NH2/H-terminated AlN(10-10) (one NH2 on each surface Al, one H on each surface N), band of the antisymmetric Al-N stretch of NH bonded to three Al (9 modes per cell), 0.9 nm² cell | r2SCAN+rVV10 | harmonic wavenumber (intensity-weighted mean): 656 cm-1 | harmonic wavenumber with D in place of H: 617 cm-1
clean m-HfO2(-111), W atom (bonded to 6 C) of intact adsorbed W(CO)6, coverage 0.76 per nm² | r2SCAN ΔSCF on r2SCAN+rVV10 geometries (remark: its lab check passed, but had no case like this; its calibration, in a metal, may not carry over; less sure for a transition metal in a compound) | core-level W 4f7/2 binding energy (from the vacuum level of the adsorbate-free surface, calibrated to one measured line): 36.60 eV
intermediate of the gas-phase ligand exchange MgCp2 + AlCl3 → MgCpCl + AlCpCl2, singlet, with both the old and the new bonds | ωB97X-D3(BJ) | entropy at 298 K and 1 bar relative to the separated reactants: -159.8 J/(mol K) | Mg-Cl distance (additional bond between the two reactants): 2.52 Å | Mg-Cl Mayer bond order (additional bond between the two reactants): 0.38 | total Hirshfeld charge on the first reactant's atoms: 0.12 e
zinc-blende ZnS, titanium atom occupying a zinc lattice site, in its lowest form at each charge | HSE06 (remark: not checked against measurements) | transition level above the valence band top at a hydrostatic volume change of -1.5% (+1/0): 1.873 eV | transition level above the valence band top at a hydrostatic volume change of +1.5% (+1/0): 1.884 eV | transition level above the valence band top at -2% biaxial strain in the (001) plane in the most favourable orientation (+1/0): 1.842 eV | transition level above the valence band top at +2% biaxial strain in the (001) plane in the most favourable orientation (+1/0): 1.806 eV | transition level above the valence band top at -1% strain under uniaxial stress along [110] in the most favourable orientation (+1/0): 1.842 eV | transition level above the valence band top at +1% strain under uniaxial stress along [110] in the most favourable orientation (+1/0): 1.859 eV
β-Si3N4(0001) surface with 6.0 Si-H and 6.0 NH groups per nm², etch step (*N)2(*NH)SiH + H2O(g) → (*N)2(*NH)Si(OH) + H2(g) (H2O replacing H), 1.50 nm² cell | HSE06-D3(BJ)//r2SCAN+rVV10 (remark: not checked against measurements) | adsorption energy before reaction (negative if bound): -0.38 eV | reaction energy (from the separated reactants to the separated products): -0.94 eV | reaction energy (from the separated reactants to the separated products, at the best site found): -1.06 eV | reaction energy (from the separated reactants to the adsorbed products, before desorption): -1.02 eV | desorption energy of the gaseous product: 0.08 eV
hydroxylated bixbyite In2O3(111), with 3.4 bridging OH per nm², O atom (in C9H21O3Ti; bonded to C and Ti, and to In of the surface; one of 2 alike) of the adsorbed product of the step O-H* + Ti(OiPr)4 → O-Ti(OiPr)3* + iPrOH, coverage 0.56 per nm² | HSE06 ΔSCF on r2SCAN+rVV10 geometries (remark: its lab check passed, but had no case like this; the product may have lower forms) | core-level O 1s binding energy (from the vacuum level of the adsorbate-free surface, calibrated to one measured line): 535.83 eV | core-level O 1s binding-energy shift (relative to the substrate's own line): 2.00 eV
reaction Ir(C2H4)2(acac)* + O* → Ir(C2H4)2* + CH3C(O)2CHC(CH3)O* on Ir(211) precovered with 7.7 O per nm², 1.82 nm² cell, acac: acetylacetonate | harmonic transition-state theory on optB88-vdW//rev-vdW-DF2 (remark: the same calculation in rev-vdW-DF2 missed its lab check on clean surfaces' barriers; the barrier may be too high, as the path starts above the reactants' lowest state; the path may rise further; only an estimate, as no saddle converged; may be too fast, as any rise to the separated fragments isn't counted) | log10 of the forward rate constant in s⁻¹ (200 °C, per site at unit coverages): -17.9 | log10 of the forward rate constant in s⁻¹ (300 °C, per site at unit coverages): -12.8 | log10 of the forward rate constant in s⁻¹ (400 °C, per site at unit coverages): -9.3
clean GaN(10-10), C atom (bonded to O and W; one of 5 alike) of intact adsorbed W(CO)6, coverage 1.01 per nm² | r2SCAN on r2SCAN+rVV10 geometries (remark: at best metastable, as a reacted form is lower; less sure, as electrons probably drifted into a level that the hole pulls down) | Bader charge of C (with the core hole, counting its charge): 0.10 e | adsorbate's gain of Bader electrons with the core hole (which overstates the charge transfer): 0.35
SiH2I2* → SiHI2* + H* reaction on tmm-precovered (2.1 tmm/nm²) RuSi(110) of CsCl type with Ru/Si termination, 0.97 nm² cell, tmm: trimethylenemethane | optB88-vdW//rev-vdW-DF2 (remark: not checked against measurements; the surface itself rearranges; the layer rearranges into a higher form than its reference, and a lower one may exist; it may split as it lands) | reaction energy (each species adsorbed separately): -1.01 eV
otherwise adsorbate-free GaP(110), reaction AsH2C(CH3)3(g) + Cl* → AsHC(CH3)3* + HCl(g) (exchange with a surface group; the molecule's H atom bonds to the surface group's Cl atom, and the rest of the molecule stays on the surface) at a surface Ga atom, a neighbouring P bears H, 1.25 nm² cell | r2SCAN+rVV10 | change in the cell's outward dipole (after the step, with any gaseous product gone, from the surface before the step): 0.34 e Å
H2O adsorbed on Rh(111) precovered with 1.9 acac per nm², 1.57 nm² cell, acac: acetylacetonate | r2SCAN+rVV10//rev-vdW-DF2 (remark: the same calculation in rev-vdW-DF2 missed its lab check on clean surfaces; the slab's lower magnetic state isn't used) | adsorption energy (negative if bound): -0.96 eV
H-covered InN(0001)-2×2 with N adatoms, reaction SiH4(g) + H* → SiH3* + H2(g) (exchange with a surface group; the molecule's Si atom gives one of its own H atoms to the leaving group, and takes the surface's) at a surface N adatom, 1.30 nm² cell | transition-state theory on r2SCAN+rVV10 (remark: not checked against measurements; a higher saddle may lie on the way) | log10 of the rate of crossing the barrier in s⁻¹ (from the gas at 1 Torr, per free site, 400 °C): -8.0 | log10 of the rate of crossing the barrier in s⁻¹ (from the gas at 1 Torr, per free site, 550 °C): -5.2 | log10 of the rate of crossing the barrier in s⁻¹ (from the gas at 1 Torr, per free site, 700 °C): -3.1 | log10 of the rate constant of crossing the barrier in s⁻¹ (from an intermediate, 400 °C): -9.9 | log10 of the rate constant of crossing the barrier in s⁻¹ (from an intermediate, 550 °C): -5.3 | log10 of the rate constant of crossing the barrier in s⁻¹ (from an intermediate, 700 °C): -2.0
amorphous In-Ga-Zn-O (In:Ga:Zn = 2:1:2), Zn atom (bonded to 5 O; 3.43 Å from the defect) at an O vacancy holding one H (charge -1; as H on metal; the missing O was bonded to 1 Ga and 3 Zn; nearest metals Zn at 1.7 Å, Ga at 2.1 Å, Zn at 2.5 Å, Zn at 2.8 Å and In at 2.8 Å) | LAK on r2SCAN geometries (remark: such values missed their lab check; a learned potential made the glass; it may ionize in a larger cell; metals trap two of the electrons, and in HSE06 such forms are almost never as stable as charge +1) | quadrupole coupling C_Q of ⁶⁷Zn: 9.8 MHz
tungsten disilicide in I4/mmm, tetragonal, vacant silicon site | r2SCAN + transition-state theory with r2SCAN vibrations (remark: this method missed its lab check on diffusion in compounds) | log10 of the defect's own diffusion coefficient in cm²/s at 300 °C (along c): -12.9
CHF3 on Cl-terminated Si(111), all top-layer Si dangling bonds capped by Cl, coverage 0.87 per nm², intact | r2SCAN+rVV10 | shortest nonbonded distance from adsorbate H to surface Cl: 2.89 Å | largest change in C-F bond length on adsorption: 0.002 Å | largest change in C-H bond length on adsorption: 0.000 Å
zircon-type ZrSiO4, yttrium atom occupying a zirconium lattice site, net spin 1 μB at charge 0 and 0 μB at charge -1 | DD-r2SCAN (remark: such values missed their lab check) | vertical emission energy if radiative (electron capture at charge 0): 5.06 eV | vertical photoionization energy (electron release from charge -1): 7.56 eV | vertical emission energy if radiative (hole capture at charge -1): 0.12 eV | vertical photoionization energy (hole release from charge 0): 2.62 eV
aqueous complex formation ([Bi(H2PO4)(H2O)7]^2+ + H2PO4^- = [Bi(H2PO4)2(H2O)4]^+ + 3 H2O), ligand, in any protonation state: phosphate | ωB97M-V/C-PCM//B3LYP-D4 with no outer waters (remark: the same calculation in ωB97M-V/SMD missed its lab check) | log10 of the binding constant at 25 °C: 13.0
F at the Cu(111)/B1-TaN(111) CSL interface (Ta termination), one solute atom per 0.72 nm², matched at 13:9 surface cells, rotated by 13.9°, TaN strained by -2.3% and -2.3% | GGA-PBEsol (remark: the same calculation in r2SCAN missed its lab check; an idealized interface, with no sites tried inside the TaN; the partner has distorted; the conductor would break within itself first) | Rice-Wang change in the work of separation per solute atom (negative if embrittling) (solute on the TaN fracture surface): -3.04 eV
surface reaction CH3CH2OH_ads → CH3CH2O_ads + H_ads on Mo(110) with 1.8 × 10¹⁴ cm⁻² of preadsorbed CH2CHCHCH2, 1.12 nm² cell | harmonic transition-state theory on RPBE//rev-vdW-DF2 (remark: the layer has a lower arrangement that the search missed) | log10 of the forward rate constant in s⁻¹ (200 °C): 11.3 | log10 of the forward rate constant in s⁻¹ (300 °C): 11.7 | log10 of the forward rate constant in s⁻¹ (400 °C): 12.0 | log10 of the backward rate constant in s⁻¹ (300 °C, per site at unit coverages): -1.6
Ni on W's site beside a vacancy of S in free-standing monolayer 2H-WS2 | HSE06 (remark: the spin is unsure; such sites, shapes and spins missed their lab check) | net spin moment (charge -1): 1 μB
polar orthorhombic (Pca21) Hf0.5Zr0.5O2 with Sr on 3.12% of the cation sites and compensating vacancies on 1.56% of the O sites, (001) film at +2% biaxial strain, one quasi-random Zr16Hf15SrO63 cell, uniform polarization reversal with the polar and spacer layers swapping roles | GGA-PBEsol (remark: not checked against measurements) | switching barrier: 16.7 meV per formula unit | energy of the reversed state relative to the start, with the dopants left in place: 11.7 meV per formula unit | spontaneous polarization (half the charge switched along c): 42.6 μC/cm²
alpha-arsenic triselenide, chromium interstitial | DD-RSH-CAM (remark: a lower state may be missing; a further charge may be stable; this method missed its lab check) | highest stable charge: 2 e
Ta(CH3)3Cl2 adsorbed on the Si-terminated TaSi2(10-12) surface pre-covered by 6.5 I nm⁻², 1.53 nm² cell | rev-vdW-DF2 (remark: this method missed its lab check on clean surfaces; the surface itself rearranges; an adsorbed state may be short-lived; the search may have missed a lower arrangement of the layer; it binds differently on the clean surface) | change in adsorption energy from the clean surface (positive if weaker): 0.79 eV
monoclinic zirconia in P21/c, monoclinic, zinc atom occupying a zirconium lattice site, net spin 2 μB at charge +2 and 1 μB at charge +1 | HSE06 (remark: the same atoms are lower as another defect; one charge is never the lowest (negative U); the host also self-traps holes; from an extrapolated curve; such barriers missed their lab check, and real ones can be far lower) | classical capture barrier from the configuration-coordinate curves (hole capture at charge +1): 0.07 eV | Marcus capture barrier (hole capture at charge +1): 0.07 eV
reaction 13/5 Ti5Si3(s) + SiH2Cl2(g) → 11/5 Ti5Si4(s) + TiCl2(s) + TiH2(s) | RPBE//rev-vdW-DF2 (remark: not checked against measurements) | electronic reaction energy: -1.67 eV | reaction free energy with each gas at 1 bar (200 °C): -0.47 eV | reaction free energy with each gas at 1 bar (300 °C): -0.24 eV | reaction free energy with each gas at 1 bar (400 °C): 0.00 eV
h-BN in P63/mmc, Si on B's site next to Si on B's site, at the measured lattice, charge +1, spin 1/2, about C1 symmetry, nucleus: N with 3 B at 1.44 to 1.45 Å, 3.77 Å from the atom with the most spin | HSE06 | principal ¹⁴N hyperfine value (smallest in size): 1.52 MHz | principal ¹⁴N hyperfine value (middle in size): 1.57 MHz | principal ¹⁴N hyperfine value (largest in size): 2.71 MHz | core-polarization part of the isotropic ¹⁴N hyperfine coupling: -0.22 MHz
interstitial O near the Al2O3/GaN(0001) interface, 0.0 Å into the GaN from interface 2, the N face, (000-1), of GaN against Al2O3, bonded to 3 Ga at charge +2, bonded to 3 Al at charge -2, Fermi level at the VBM of GaN, against O2 molecules | HSE06 (remark: one site in one model; includes a wider rearrangement of the stack; the defect moves or rebonds away from this site; its depth differs with its charge; not checked against measurements) | formation energy (charge +2): -1.95 eV | formation energy (charge +1): -0.21 eV
polar orthorhombic (Pca21) Hf0.5Zr0.5O2, clamped to the polar phase's (011) plane at +2% biaxial strain, in its own lowest orientation, one quasi-random Hf16Zr16O64 cell | r2SCAN+rVV10 (remark: not checked against measurements) | energy relative to the polar Pca21 film: 0.0 meV per formula unit
bilayer of HfSSe (Se-Hf-S from the bottom) on HfSSe (S-Hf-Se from the bottom) with its upper layer shifted 1/6 of the cell's long diagonal from AbC CbA stacking, sites lettered from the bottom, anions in capitals, AbC AcB is at 1/3 | r2SCAN+rVV10 (remark: not checked against measurements) | energy relative to AbC AcB stacking: 40.90 meV per unit cell | interlayer spacing between the facing atomic planes: 3.504 Å | electrostatic potential step (vacuum above minus below): 13.6 mV
loss of SiCl3 from In(SiCl3)Cl2 to give InCl2 in the gas phase | CCSD(T)//ωB97X-D3(BJ) (remark: not checked against measurements) | bond dissociation energy at 0 K: 2.56 eV
acid-hydrolysis transition state for the Zn-Te bond of Zn(OH)(H2O)2-TeH (ZnTe cluster) with H3O⁺ in water, 3 further explicit waters, etchant at 1 mol/L, hydrolysis; at this point: Zn-Te breaks | ωB97M-V/SMD//B3LYP-D4 | Zn-Te Wiberg bond order (bond to the leaving group): 0.04 | intrinsic atomic orbital charge on the central Zn: 1.56 e | intrinsic atomic orbital charge on the leaving Te: -0.79 e
amorphous In-Ga-Zn oxide (In:Ga:Zn = 2:1:1), In atom (with a share of the trapped electrons; neighbours O at 2.11, 2.18, 2.24, 2.33 and 2.38 Å; nearest metal Ga at 2.65 Å; 1.95 Å from the defect) at an O vacancy with one H 2.9 Å away (charge -1; as H on metal; the missing O was bonded to 2 In, 1 Ga and 1 Zn; the metals nearest to the vacant site are Ga at 1.6 Å, In at 1.9 Å, Zn at 2.3 Å, In at 2.3 Å and Zn at 3.0 Å) | r2SCAN ΔSCF (remark: not checked against measurements; a learned potential made the glass; it may ionize in a larger cell; metals trap two of the electrons, and in HSE06 such forms are almost never as stable as charge +1; without the cell's charged background, about 0.2 eV higher per unit of positive charge) | core-level In 3d binding-energy shift (relative to its element's mean in the defect-free film): -0.68 eV